First-principles data

Compound	Symmetry	Case	Theory	Remark	Result
Ga3Sn	Cm	Cd substituting for Ga (site 1 of 3), 1 in 24	PBEsol	-	electronic density of states near the Fermi level (within about 0.4 eV) 0.304 states/eV per atom
Ge3Ti3V2	P6_3/mcm, hexagonal	substitutional iron impurity at the vanadium site, substitution level 1/8	LAK	doubtful	electronic density of states near the Fermi level (within about 0.4 eV) 0.556 states/eV per atom; spin polarization near the Fermi level 2.17 %; net μ_spin per cell 4.179 μ_B; maximum spin magnetic moment on a single atom 2.784 μ_B
CoCuLaSi2	I-4m2, tetragonal	substitutional nickel impurity at the cobalt site, substitution level 1/5	LDA	-	electronic density of states near the Fermi level (within about 0.4 eV) 0.650 states/eV per atom; spin polarization near the Fermi level -21.73 %; net μ_spin per cell 3.002 μ_B; maximum spin magnetic moment on a single atom 0.659 μ_B
TaTe4W	P-6m2, hexagonal	-	PBEsol	-	electronic density of states near the Fermi level (within about 0.4 eV) 0.444 states/eV per atom
fcc Pd	-	substitutional aluminum atom, substitution level 1/27	vdW-DF-cx	-	electronic density of states near the Fermi level (within about 0.4 eV) 1.521 states/eV per atom
4H-Ag	P63/mmc	Pt substituting for Ag (site 1 of 2), 25% Pt	PBEsol	-	electronic density of states near the Fermi level (within about 0.4 eV) 0.332 states/eV per atom
TaNbRu2	P4/mmm	-	r²SCAN	-	electronic density of states near the Fermi level (within about 0.4 eV) 0.767 states/eV per atom
BCd2LaRu2	P4/mmm, tetragonal	-	r²SCAN	-	electronic density of states near the Fermi level (within about 0.4 eV) 0.632 states/eV per atom
rock-salt CHf	Fm-3m, cubic	substitutional nitrogen impurity at the carbon site, substitution level 1/16	PBE	-	electronic density of states near the Fermi level (within about 0.4 eV) 0.141 states/eV per atom
CGe2Si3	P3m1, trigonal	neutral germanium-on-silicon antisite (next to 1 C), 24-atom simulation cell	GFN1-xTB (tight binding)	-	electronic density of states near the Fermi level (within about 0.4 eV) 0.110 states/eV per atom
NbS7SeW3	P3m1, trigonal	neutral sulfur-on-tungsten antisite (site 3 of 3), 36-atom simulation cell	rev-vdW-DF2	doubtful: the average over energy may be far from the value at the Fermi level itself, and can even change the other way	electronic density of states near the Fermi level (within about 0.4 eV) 0.276 states/eV per atom
Si6C5Ge	Pmm2	-	LDA	-	electronic density of states near the Fermi level (within about 0.4 eV) 0.079 states/eV per atom